{"compound": "wurtzite cadmium(II) sulfide", "method": "PBE+D4", "computed smallest direct gap [eV]": 1.173, "experiment": "band gap 2.5 eV (298 K)"}
{"compound": "ordered InSe0.875S0.125", "space_group": "P3m1", "system": "under +0.75% shear between [11-20] and [0001]", "method": "PBE+D3(BJ)", "computed smallest direct gap [eV]": 0.315}
{"compound": "Ta3SbO10", "space_group": "Pm", "method": "HSE06@PBE", "computed smallest direct gap [eV]": 3.910}
{"compound": "AlBiO3", "space_group": "R-3", "system": "biaxial ε∥ = +1.2%, (0001) plane", "method": "HSE06@PBE", "computed smallest direct gap [eV]": 4.405}